First-principles data

| compound | system | method | remark | ∫(ρ↑ − ρ↓) dV over the atom's Voronoi cell [electrons] |
|---|---|---|---|---|
| baddeleyite-type HfO2 | Rh-for-Hf substitution (RhHf), charge -2, spin 1/2, about C1 symmetry, nucleus: Rh with 5 O at 2.02 to 2.20 Å, part of the defect and with the most spin | DD-PBE0 on HSE06 geometries | - | 0.812 |
| 4H-SiC | F-Be pair (FC–BeSi), 4H polytype, charge 0, spin 1/2, on the hexagonal site of Si and the quasi-cubic site of C, about C1 symmetry, nucleus: Si with 4 C at 1.88 to 1.89 Å, 2.91 Å from the atom with the most spin | r2SCAN on HSE06 geometries | this charge is never the stable one | 0.023 |